TaIr [P4/mmm, No. 123] was studied in HSE06, where its Debye temperature from elastic wave velocities equals 328.0 K. Li2LaInO4 [I-42m, No. 121] was studied in GAM, where its Debye temperature from elastic wave velocities equals 336.8 K. InAsO4 [I4_1/amd, No. 141] was studied in PBEsol, where its Debye temperature from elastic wave velocities equals 449.9 K. Within PBEsol, Ba3PdAs4 [Immm] is found to have a Debye temperature from elastic wave velocities of 207.6 K. Within PBEsol, ordered Mg0.4Zn0.6O [Imm2, No. 44] is found to have a Debye temperature from elastic wave velocities of 444.9 K. Ba2Bi2O7 [Imma, No. 74] was studied in PBEsol, where its Debye temperature from elastic wave velocities equals 351.1 K. Within PBEsol, La2AsTe [P4/mmm, No. 123] is found to have a Debye temperature from elastic wave velocities of 247.7 K. Within PBEsol, HfNb3 [Fm-3m] is found to have a Debye temperature from elastic wave velocities of 216.0 K. Within PBEsol, AuAg2Sn [P4/mmm, No. 123] is found to have a Debye temperature from elastic wave velocities of 177.4 K. Within HISS, SnPAsO6 [P312, No. 149] is found to have a Debye temperature from elastic wave velocities of 548.6 K. Within PBEsol, HfTaGe4 [C2/m] is found to have a Debye temperature from elastic wave velocities of 381.6 K. Within PBEsol, RbZnSb [P63/mmc] is found to have a Debye temperature from elastic wave velocities of 210.7 K. Within PBEsol, CsRbCu2BrCl3 [Cm] is found to have a Debye temperature from elastic wave velocities of 170.6 K. Within SOGGA11, In3GaSbAs3 [Amm2, No. 38] is found to have a Debye temperature from elastic wave velocities of 202.8 K. Within PBEsol, Sc2ZnAl [P4/mmm, No. 123] is found to have a Debye temperature from elastic wave velocities of 430.8 K. CdBi2Te2Se2 [C2, No. 5] was studied in PBEsol, where its Debye temperature from elastic wave velocities equals 151.2 K. Within HSE06, LuRhF6 [R-3, No. 148] (remark: doubtful: it relaxed to a cell whose proportions differ from the given one's by over 8%) is found to have a Debye temperature from elastic wave velocities of 268.0 K. Ni4LiSb [C2/m, No. 12] was studied in PBEsol, where its Debye temperature from elastic wave velocities equals 412.3 K. Mg2CdZnO4 [P3m1] was studied in PBEsol, where its Debye temperature from elastic wave velocities equals 388.0 K. RaPdCl6 [R-3m, No. 166] was studied in PBEsol, where its Debye temperature from elastic wave velocities equals 173.4 K. Within PBEsol, MgTiPtZn [F-43m, No. 216] is found to have a Debye temperature from elastic wave velocities of 325.7 K. Ni2Pt2Al [C2/m, No. 12] was studied in PBEsol, where its Debye temperature from elastic wave velocities equals 326.6 K. Within PBEsol, MgBeSe2 [P-4m2, No. 115] is found to have a Debye temperature from elastic wave velocities of 312.8 K. Rb2PBr5 [I4mm, No. 107] was studied in HISS, where its Debye temperature from elastic wave velocities equals 130.8 K.